Task: estimate the r2SCAN result for ordered Zr0.5Ti0.5CoSi (Imma).
Answer: E_form -0.74 eV/atom

Task: estimate the r²SCAN+rVV10+SOC result for Rb2TiCl4Br2 (I4/mmm) (remark: doubtful: it includes the strain energy of another functional's geometry).
Answer: E_form -2.10 eV/atom

Q: What does HSE06 give for PbCuAgGeS3Se (P1)?
A: The transverse elastic wave velocity in the polycrystal is 1.410 km/s and the Debye temperature from elastic constants is 162.5 K.

Task: estimate the PBEsol result for ZnGa2GeN4 (Pm) (using the ZnAl2GeN4 cell parameters) (remark: doubtful).
Answer: one-third of the trace of the high-frequency dielectric tensor 6.002 and n_∞ (orientational average) 2.450

Task: estimate the r2SCAN result for InB3P4 (Cm).
Answer: wavenumber of the lowest-lying optical phonon at the Brillouin zone centre (negative if imaginary) 68.44 cm-1

Q: What does HSE06 give for LaGaSi (Pmmm)?
A: The E_form is -0.81 eV/atom.

Q: What does optB88-vdW give for CrMoNi8 (P4/m)?
A: The density of electronic states g(E) within roughly 0.4 eV on either side of the Fermi level is 1.274 states/eV per atom and the CrNi4–MoNi4 mixing energy (I4/m endmembers as reference) is 4.801 meV/atom.

Q: What does r2SCAN give for RbCaIrH6 (F-43m) (remark: without LO-TO splitting)?
A: The highest-frequency Γ mode without LO–TO splitting is 2035 cm-1.

Task: estimate the PBEsol result for In3Al2P5 (I-4m2) (-2% biaxial strain in the (001) plane).
Answer: wavenumber of the lowest-lying optical phonon at the Brillouin zone centre (negative if imaginary) 53.51 cm-1

Q: What does r2SCAN give for ordered Sn0.5Si0.5O2 (C222_1)?
A: The bulk modulus is 13 GPa.

Q: What does PBEsol give for ordered Ga0.625Al0.375Sb0.5As0.5 (Amm2) (under uniaxial strain of -3% in the [100] direction)?
A: The energy difference ΔE with respect to the unstrained lattice is 7.140 meV/atom and the uniaxial stress (tension positive) is -2.987 GPa.

Task: estimate the AM05 result for Sn5Se6 (C2/m) (remark: doubtful: it includes the strain energy of another functional's geometry).
Answer: E_form -0.40 eV/atom

Q: What does optB88-vdW give for SnPb3C2Ge2 (Pmm2) (under biaxial strain of -1.6% in the (001) plane)?
A: The density of electronic states g(E) within roughly 0.2 eV on either side of the Fermi level is 0.288 states/eV per atom.

Q: What does HSE06 give for Y2Ni2Sn (Immm)?
A: The density of electronic states g(E) within roughly 0.2 eV on either side of the Fermi level is 0.348 states/eV per atom.

Task: estimate the optB86b-vdW result for CoNiCuIn (Pmmm).
Answer: magnetic moment 0.22 μ_B/atom

Task: estimate the HSE06+D3 result for HOF (P2_12_12_1) (at 3 GPa).
Answer: computed band gap 6.44 eV

Q: What does MS2 give for KNa2Au3SbAs (R3m) (remark: doubtful: it includes the strain energy of another functional's geometry)?
A: The E_form is -0.39 eV/atom.

Task: estimate the GLLB-SC result for Zr3SnO8 (Cm).
Answer: computed band gap 6.85 eV

Task: estimate the rVV10 result for ordered In1.5Al0.5Se3 (Cm).
Answer: CBM effective mass 0.09 m0

Q: What does Stillinger-Weber (force field) give for ordered ZnS0.25Se0.25Te0.5 (Cm) (+3% strain along [010], no Poisson relaxation)?
A: The wavenumber of the lowest-lying optical phonon at the Brillouin zone centre (negative if imaginary) is 78.75 cm-1.

Q: What does PET-OMat-S (machine-learned potential) give for ordered HgTe0.75Se0.25 (P-43m)?
A: The modulus of rigidity (Hill average) is 14.27 GPa, the isotropic Young's modulus in the Voigt–Reuss–Hill (VRH) scheme is 37.65 GPa, the maximum zone-centre phonon frequency ω_max of the modelled cell is 134.6 cm-1, the HgTe–HgSe mixing energy (F-43m endmembers as reference) is 5.309 meV/atom, the polycrystalline Poisson's ratio ν (Hill average) is 0.319 and the isotropic aggregate V_P is 2.690 km/s.

Task: estimate the r2SCAN result for Ba2ZrPbO6 (Fm-3m) (under uniaxial strain of +1% in the [111] direction).
Answer: static dielectric constant κ 38.4

Task: estimate the HSE06 result for ScHfZr3 (Cm) (+2.4% biaxial strain in the (001) plane).
Answer: wavenumber of the lowest-lying optical phonon at the Brillouin zone centre (negative if imaginary) 60.95 cm-1

Task: estimate the r2SCAN result for Ag3PdAuSn (P1) (remark: doubtful).
Answer: Ag4AuSn–Pd4AuSn mixing energy (C2 endmembers as reference) -26.98 meV/atom